Within r²SCAN, zinc chromium titanium sulfide (ZnCrTiS₄) (Imma, No. 74) is found to have a number of electrons in occupied 3d states per Zn atom of 10, a band center ε_3d − E_VBM of occupied Zn states of -7.68 eV, a number of electrons in occupied 3d states per Cr atom of 4.7, a band center ε_3d − E_VBM of occupied Cr states of -3.18 eV, a number of electrons in occupied 3d states per Ti atom of 2.6 and a band center ε_3d − E_VBM of occupied Ti states of -2.87 eV. Within r²SCAN, the Sc-Mg-Au compound ScMg₂Au₆ (C2/c, No. 15) is found to have a number of electrons in occupied 3d states per Sc atom of 1.9, a centroid of the occupied Sc 3d PDOS (EF = 0) of -2.85 eV, a number of electrons in occupied 5d states per Au atom of 9.7 and a centroid of the occupied Au 5d PDOS (EF = 0) of -4.91 eV. the Ba-Mg-Pt compound BaMg₂Pt₂ (I4/mmm, No. 139) was studied in r²SCAN, where its number of electrons in occupied 5p states per Ba atom equals 6.0, its centroid of the occupied Ba 5p PDOS (EF = 0) equals -13.51 eV, its number of electrons in occupied 5d states per Pt atom equals 9.5 and its centroid of the occupied Pt 5d PDOS (EF = 0) equals -3.02 eV. barium magnesium aluminum germanide (Ba₂MgAl₃Ge₄) (P-4m2, No. 115) was studied in r²SCAN, where its number of electrons in occupied 4p states per Ge atom equals 3.4 and its centroid of the occupied Ge 4p PDOS (EF = 0) equals -3.02 eV. Within r²SCAN, the Y-Pt-Zn compound Y₂Pt₄Zn₃ (Cmce, No. 64) is found to have a number of electrons in occupied 4d states per Y atom of 2.1, a centroid of the occupied Y 4d PDOS (EF = 0) of -3.14 eV, a number of electrons in occupied 5d states per Pt atom of 9.2, a centroid of the occupied Pt 5d PDOS (EF = 0) of -3.43 eV, a number of electrons in occupied 3d states per Zn atom of 10 and a centroid of the occupied Zn 3d PDOS (EF = 0) of -7.41 eV. Within r²SCAN, V2W5Mo5 (C2/m) is found to have a number of electrons in occupied 3d states per V atom of 3.9, a centroid of the occupied V 3d PDOS (EF = 0) of -1.93 eV, a number of electrons in occupied 5d states per W atom of 4.9, a centroid of the occupied W 5d PDOS (EF = 0) of -2.83 eV, a number of electrons in occupied 4d states per Mo atom of 5.2 and a centroid of the occupied Mo 4d PDOS (EF = 0) of -2.87 eV. the Ti-Mn-Co-Rh compound TiMnCoRh (F-43m, No. 216) was studied in r²SCAN, where its number of electrons in occupied 3d states per Ti atom equals 2.8, its centroid of the occupied Ti 3d PDOS (EF = 0) equals -2.62 eV, its number of electrons in occupied 3d states per Mn atom equals 5.6, its centroid of the occupied Mn 3d PDOS (EF = 0) equals -2.83 eV, its number of electrons in occupied 3d states per Co atom equals 7.8 and its centroid of the occupied Co 3d PDOS (EF = 0) equals -2.26 eV. the Sc-Zn-Ga compound Sc₆Zn₂Ga (Immm, No. 71) was studied in r²SCAN, where its number of electrons in occupied 4p states per Ga atom equals 3.0 and its centroid of the occupied Ga 4p PDOS (EF = 0) equals -2.01 eV. cesium lead bromide (Cs₂PbBr₆) (Fm-3m, No. 225) was studied in r2SCAN+rVV10, where its number of electrons in occupied 5p states per Cs atom equals 6.0, its band center ε_5p − E_VBM of occupied Cs states equals -6.41 eV, its number of electrons in occupied 6s states per Pb atom equals 1.4, its band center ε_6s − E_VBM of occupied Pb states equals -7.66 eV, its number of electrons in occupied 6p states per Pb atom equals 1.8 and its number of electrons in occupied 4p states per Br atom equals 5.4. Within r²SCAN, the Zr-Rh-Cu-Sn compound ZrRhCuSn (F-43m, No. 216) is found to have a number of electrons in occupied 4d states per Zr atom of 3.2, a centroid of the occupied Zr 4d PDOS (EF = 0) of -2.61 eV, a number of electrons in occupied 4d states per Rh atom of 8.4, a centroid of the occupied Rh 4d PDOS (EF = 0) of -2.75 eV, a number of electrons in occupied 3d states per Cu atom of 9.7 and a centroid of the occupied Cu 3d PDOS (EF = 0) of -3.34 eV. Within r²SCAN, strontium gallium germanide (Sr₈GaGe₂) (C2/m, No. 12) is found to have a number of electrons in occupied 4s states per Ga atom of 1.7, a centroid of the occupied Ga 4s PDOS (EF = 0) of -5.75 eV, a number of electrons in occupied 4p states per Ga atom of 3.5, a centroid of the occupied Ga 4p PDOS (EF = 0) of -1.04 eV, a number of electrons in occupied 4s states per Ge atom of 1.8 and a centroid of the occupied Ge 4s PDOS (EF = 0) of -7.94 eV. the La-Sc-Mg-Au compound LaSc₂MgAu₄ (R-3m, No. 166) was studied in r²SCAN, where its number of electrons in occupied 5d states per Au atom equals 9.6 and its centroid of the occupied Au 5d PDOS (EF = 0) equals -5.12 eV.